Simulation summary

Al6 As5 P1 (P4̄m2, tetragonal) by GFN1-xTB (tight binding) → K_0 68 GPa
Cu3Zn (P-6m2) by r2SCAN → enthalpy of formation 0.0 eV/atom [lab value: Cu3Zn (phase not stated): formation enthalpy = -30.1 kJ/mol (298 K)]
F6 Rb1 Ta1 (Fm3̄m, cubic), +2% uniaxial strain along [111] by PBEsol (remark: without LO-TO splitting) → ω_max(Γ) 680 cm⁻¹
Be1 Hg1 S3 Te2 Zn3 (Cm, monoclinic) by r2SCAN (remark: without LO-TO splitting) → ω_max(Γ) 474 cm⁻¹
L10 IrMn (P4/mmm), +0.75% uniaxial strain along [001] by SCAN → calculated E_gap 0.0 eV
Al1 Cu3 (R3̄m, rhombohedral) by r2SCAN+SOC (remark: doubtful) → mean density of states in a window of roughly ±0.2 eV centred on E_F 0.268 states/eV per atom, avg. Fermi velocity v_F 7.943 10⁵ m/s
ordered Mg₀.₅Cd₀.₅SiSb₁.₅As₀.₅ (P1, triclinic) by PET-OMAD-S (machine-learned potential) → shear modulus (VRH average) 20.72 GPa, Hill-averaged Young's modulus 54.67 GPa, highest zone-center phonon frequency of the computed cell 351.9 cm⁻¹, energy relative to the composition-weighted average of MgCdSi₂As₄ and MgCdSi₂Sb₄ in their I4̄ forms 7.009 meV/atom, Hill-averaged Poisson ratio 0.319, longitudinal wave velocity of the polycrystalline aggregate 4.083 km/s
C2 Hf1 Si1 (Pmc2₁, orthorhombic) by BLYP → calculated minimum direct band gap 0.400 eV
Al3 Au2 Hf1 Pt1 Ti2 (Amm2, orthorhombic) by PBEsol → enthalpy of formation -0.7 eV/atom
Co2 Si2 Y1 (I4/mmm, tetragonal), on the lattice of YAu2Si2 by PBEsol → mean density of states in a window of roughly ±0.2 eV centred on E_F 0.672 states/eV per atom, spin polarisation of the electronic states near the Fermi level 20.65 %, highest spin magnetic moment among all atomic sites 0.591 μ_B, polarization-averaged intraband plasma energy 4.218 eV, basal-plane Drude plasma energy ħω_p 4.051 eV, free-carrier plasma energy in the c direction 4.534 eV
Al1 Co1 Mn2 (F4̄3m, cubic) by TASK (remark: doubtful: the run may have ended in a false, metastable or unconverged electronic or spin state) → total magnetic moment per atom 2.1 μB per atom [lab value: saturation moment per atom = 0.5 μB (inverse Heusler)]
ordered Mg₀.₅Hg₀.₅Se₀.₇₅S₀.₂₅ (Pm, monoclinic) by M06-SX (remark: doubtful: it includes the strain energy of another functional's geometry) → energy relative to the composition-weighted average of MgHgSe₂ and MgHgS₂ in their Pmn21 forms 14.53 meV/atom
B1 Ga1 P1 Sb1 (I2₁2₁2₁, orthorhombic) by r2SCAN → mean atomic volume 19 Å3/atom
NbAl3 (P4/mmm) by r2SCAN → basal-plane resistivity scaling figure of merit (ρ_0λ) 8.949 10⁻¹⁶ Ω m², product of resistivity and electron mean free path along the c direction 15.02 10⁻¹⁶ Ω m²
Ca1 Hf2 Mg1 O6 (Imm2, orthorhombic) by GW (G0W0@PBEsol) → calculated minimum direct band gap 5.563 eV
ordered BeHg₀.₅Zn₀.₅Se₂ (P3m1, trigonal) by PET-OMat-S+D3(BJ) (machine-learned potential) → K_0 63 GPa
Al3 P1 Sb2 (P3m1, trigonal), +0.8% uniaxial strain along [0001] by HSE06 → calculated E_gap 0.9 eV
ordered Hg₀.₁₂₅Zn₀.₈₇₅S (P3m1, trigonal) by PBEsol (remark: doubtful) → mean clamped-ion dielectric constant 6.566, average lattice thermal conductivity at 300 K 5.234 W m⁻¹ K⁻¹, in-plane (⊥ c) lattice thermal conductivity at 300 K 6.749 W m⁻¹ K⁻¹, κ_ph ∥ c at 300 K 2.203 W m⁻¹ K⁻¹, isotropic average of the lattice thermal conductivity tensor at 300 K in the absence of isotopic disorder 5.599 W m⁻¹ K⁻¹, n_∞ (orientational average) 2.562
Cu1 Li1 O1 (I4/mmm, tetragonal) by r2SCAN → calculated minimum direct band gap 2.065 eV
ordered Mg₀.₄Zn₀.₄Cd₀.₂S₀.₄Te₀.₆ (Cm, monoclinic) by PBEsol → mean atomic volume 27 Å3/atom
orthorhombic BeSiN₂, +0.8% biaxial strain in the (001) plane by PBEsol → ε(0) 9
Ca4 O5 Zn1 (I4, tetragonal), +3.6% shear strain between [001] and [110] by PBEsol → strain energy E_s 3.680 meV/atom, tangential stress 2.554 GPa
Ni1 P2 (Pnnm, orthorhombic) by r2SCAN → electron-phonon resistivity at 300 K 17 μΩ·cm
ordered In₀.₄Ga₀.₆As₀.₈Sb₀.₂ (R3m, rhombohedral) by PET-MAD-S 1.6 (machine-learned potential) (remark: without LO-TO splitting) → ω_max(Γ) 261 cm⁻¹